rev-vdW-DF2 gives a two-dimensional (2D) nanosheet of WS2 (tungsten(IV) sulfide) (bilayer, parallel stacking, S over S) a VBM depth below vacuum of 5.76 eV.